According to HSE06, the Si vacancy near the interface of a SiO2 layer on 4H-SiC(1-100) (3.8 Å into the 4H-SiC from interface 2, at a site bonded to 4 C) (remark: one site in one model; one charge is only metastable; this method missed its lab check) has a fixed-geometry -3 → -4 level above the valence-band edge of 4H-SiC of 3.73 eV, a lattice relaxation energy following the vertical -3 → -4 transition of 0.40 eV, a fixed-geometry -4 → -3 level above the valence-band edge of 4H-SiC of 2.98 eV, a lattice relaxation energy following the vertical -4 → -3 transition of 0.36 eV and a mass-weighted structural difference between the equilibrium geometries in charge states -3 and -4 of 0.8 amu^½ Å.